Simulation summary

[r2SCAN+rVV10] initially bare amorphous HfO2, after adsorbing 7.5 HCl per nm², 1.20 nm² cell (remark: a rebuilt layer, which a real surface needn't reach; from a provisional projection; one patch of a glass that a learned potential made): Cl-Hf ICOHP (avg.), added Cl attached to 2 Hf = -3.09 eV, ICOBI bond index of the Cl–Hf bonds, averaged over added Cl with Hf coordination number 2 = 0.46